Simulation summary

When the (021) face of MnPt₆Zn₅ in Cmmm is calculated with DFT (r2SCAN), the electron work function is 4.79 eV.